Compound	Symmetry	Theory	Remark	Ratio of bulk modulus to shear modulus	Longitudinal sound velocity [km/s]	Transverse acoustic velocity [km/s]	Average sound speed v_avg [km/s]	TD [K]	Minimum phonon thermal conductivity [W m-1 K-1]
tetragonal Sr2Ni3IrAs4	P-4m2, tetragonal	r²SCAN	metallic, and in good metals electrons carry most of the heat	2.06	4.66	2.53	2.82	323	0.80
InGaCr2O6	R3	r2SCAN+U	-	2.11	7.59	4.09	4.56	623	1.8
Nd2Co12P7	P-6	r²SCAN	metallic, and in good metals electrons carry most of the heat	1.81	6.51	3.67	4.08	527	1.4
monoclinic Ag2Au2Bi	C2/m, monoclinic	r²SCAN	metallic, and in good metals electrons carry most of the heat	7.08	2.89	0.99	1.13	124	0.37
tetragonal TaFe2Ni9	P4/mmm, tetragonal	r²SCAN	metallic, and in good metals electrons carry most of the heat	2.03	6.02	3.28	3.66	486	1.4
triclinic C26H34Br2N2	P-1, triclinic	r2SCAN+rVV10	-	2.30	3.34	1.75	1.96	281	0.88
orthorhombic SrCaPtAu	Amm2, orthorhombic	r²SCAN	metallic, and in good metals electrons carry most of the heat	2.23	3.26	1.72	1.93	194	0.43
BiSc8S4	I4/m	r²SCAN	metallic, and in good metals electrons carry most of the heat	2.60	5.37	2.71	3.04	329	0.79
trigonal LaYO2(CN2)	P3m1, trigonal	r²SCAN	-	5.21	5.58	2.18	2.47	297	0.90
triclinic C22H32N2NiO10	P1, triclinic	r2SCAN+rVV10	-	2.60	4.24	2.14	2.40	353	1.2
BaCa2Ga2Al3	P63/mmc	r²SCAN	metallic, and in good metals electrons carry most of the heat	1.37	5.07	3.08	3.40	350	0.75
trigonal Ti3Cu4In2	P-3m1, trigonal	r²SCAN	metallic, and in good metals electrons carry most of the heat	2.19	5.14	2.74	3.06	367	0.96
Bi2Se2S	R-3m	r2SCAN+rVV10	-	1.64	2.94	1.70	1.89	185	0.38
La2MgIn5	I4/mmm	r²SCAN	metallic, and in good metals electrons carry most of the heat	1.47	3.88	2.31	2.56	255	0.53
monoclinic BaTeF6	P2_1/c, monoclinic	r²SCAN	-	1.84	3.44	1.93	2.15	255	0.64
tetragonal MnCu8	I4/mmm, tetragonal	r²SCAN	metallic, and in good metals electrons carry most of the heat	2.74	5.05	2.50	2.81	367	1.1